Calculated properties

adsorbate-free Mo(110), Zr atom (bonded to 4 N) of intact adsorbed Zr(NEtMe)4, surface coverage 0.65 nm⁻²
functional: r2SCAN+rVV10
Zr-N bond length (min): 2.11 angstrom
max. Zr-N bond distance: 2.23 angstrom
perpendicular height above the outermost heavy atom of the adsorbate-free substrate: 2.7 angstrom